DFT results

Within the study of a defect (r2SCAN+rVV10, against HSE06's band edges), Hᵢ in AgMg₂AlTe₄ (#121) is found to have an energy of formation of the defect with the Fermi energy at the gap centre, in the growth limit that favours it of 1.73 eV. Interstitial Li in SnGe7Te8 (R3m) was studied in the study of a defect (r2SCAN+rVV10, against HSE06's band edges), where its energy of formation of the defect with the Fermi energy at the gap centre, in the growth limit that favours it equals 1.25 eV and its interstitial E_f at EF = Eg/2 (elemental chemical potential) equals -0.45 eV. Fe_V in V₂O₅ (#12) was studied in the study of a defect (r2SCAN+rVV10, against HSE06's band edges), where its energy of formation of the defect with the Fermi energy at the gap centre, in the growth limit that favours it equals 2.40 eV. Within the study of a defect (r2SCAN, against HSE06's band edges), Sb_S in Ag₂ZnIn₂S₅ (#8) is found to have an energy of formation of the defect with the Fermi energy at the gap centre, in the growth limit that favours it of 1.23 eV. B_C in Sc₄C₃ (#220) was studied in the study of a defect (r2SCAN+rVV10, against HSE06's band edges), where its energy of formation of the defect with the Fermi energy at the gap centre, in the growth limit that favours it equals 0.99 eV. Within the study of a defect (r2SCAN+rVV10, against HSE06's band edges), Liᵢ in In₂SnS (#122) is found to have an energy of formation of the defect with the Fermi energy at the gap centre, in the growth limit that favours it of 0.42 eV and an interstitial E_f at EF = Eg/2 (elemental chemical potential) of -1.15 eV. Co on In's site in InS (Pnnm) was studied in the study of a defect (r2SCAN, against HSE06's band edges), where its energy of formation of the defect with the Fermi energy at the gap centre, in the growth limit that favours it equals 1.30 eV. Within the study of a defect (r2SCAN, against HSE06's band edges), Pd on Al's site in In2AlN3 (Cmc21) is found to have an energy of formation of the defect with the Fermi energy at the gap centre, in the growth limit that favours it of 5.55 eV.